First-principles data

According to r²SCAN+U, ScAl2CrO6 (space group R3) has a V/N of 9.5 Å^3/atom.

At the r²SCAN+rVV10 level, BaSi3P2S4 (space group P1) shows a V/N of 22.2 Å^3/atom.